{"formula": "cubic perovskite SRO", "case": "Sr 3d core-level photoemission, reference: strontium, in space group 225", "xc": "DFT-r2SCAN", "binding energy from the Fermi level [eV]": 133.14, "binding energy shift [eV]": -1.06, "initial state part of the shift [eV]": -2.21, "screening part of the shift [eV]": 1.15}
{"formula": "N8 Ti7 W1", "sg": "Fm-3m", "case": "N 1s core-level photoemission, reference: TiN, in space group 225", "xc": "DFT-r2SCAN", "binding energy from the Fermi level [eV]": 397.39, "binding energy shift [eV]": 0.22, "initial state part of the shift [eV]": 0.22, "screening part of the shift [eV]": 0.00}
{"formula": "Nb3 Te4", "sg": "P63/m", "case": "Nb 3d core-level photoemission, reference: niobium, in space group 229", "xc": "DFT-r2SCAN", "binding energy from the Fermi level [eV]": 203.24, "binding energy shift [eV]": 0.94, "initial state part of the shift [eV]": 1.08, "screening part of the shift [eV]": -0.15}
{"formula": "Ru3 Sn7", "sg": "Im-3m", "case": "Ru 3d5/2 core-level photoemission", "xc": "DFT-HSE06", "binding energy from the Fermi level [eV]": 277.28}
{"formula": "Nb5 O9 Sr2", "sg": "P4/mmm", "case": "Nb 3d core-level photoemission, reference: niobium, in space group 229", "xc": "DFT-r2SCAN", "binding energy from the Fermi level [eV]": 204.37, "binding energy shift [eV]": 2.07, "initial state part of the shift [eV]": 2.08, "screening part of the shift [eV]": -0.01}
{"formula": "B31 nickel monosilicide", "case": "Ni 2p core-level photoemission, reference: NiAl, in space group 221", "xc": "DFT-r2SCAN", "binding energy from the Fermi level [eV]": 853.60, "binding energy shift [eV]": 0.80, "initial state part of the shift [eV]": 0.77, "screening part of the shift [eV]": 0.03}
{"formula": "C54-titanium disilicide", "case": "Ti 2p core-level photoemission, reference: titanium, in space group 194", "xc": "DFT-r2SCAN", "binding energy from the Fermi level [eV]": 453.44, "binding energy shift [eV]": -0.36, "initial state part of the shift [eV]": -0.60, "screening part of the shift [eV]": 0.23}
{"formula": "Ho2 Zn17", "sg": "R-3m", "case": "Zn 2p core-level photoemission, reference: zinc, in space group 194", "xc": "DFT-r2SCAN", "binding energy from the Fermi level [eV]": 1021.80, "binding energy shift [eV]": 0.00, "initial state part of the shift [eV]": 0.04, "screening part of the shift [eV]": -0.04}
{"formula": "antiperovskite Sc3SnC", "case": "Sc 2p core-level photoemission, reference: scandium, in space group 194", "xc": "DFT-r2SCAN", "binding energy from the Fermi level [eV]": 398.63, "binding energy shift [eV]": 0.33, "initial state part of the shift [eV]": 0.15, "screening part of the shift [eV]": 0.19}
{"formula": "In3 Ir1", "sg": "P42/mnm", "case": "Ir 4f7/2 core-level photoemission", "xc": "DFT-HSE06", "binding energy from the Fermi level [eV]": 59.74}
{"formula": "D022 NbAl3", "sg": "I4/mmm", "case": "Al 2p core level, reference: aluminium, in space group 225", "xc": "DFT-r2SCAN", "binding energy from the Fermi level [eV]": 72.39, "binding energy shift [eV]": -0.31, "initial state part of the shift [eV]": -0.69, "screening part of the shift [eV]": 0.38}
{"formula": "C1 Rh3 Y1", "sg": "Pm-3m", "case": "Y 3d core-level photoemission, reference: yttrium, in space group 194", "xc": "DFT-r2SCAN", "binding energy from the Fermi level [eV]": 156.11, "binding energy shift [eV]": 0.31, "initial state part of the shift [eV]": -0.48, "screening part of the shift [eV]": 0.79}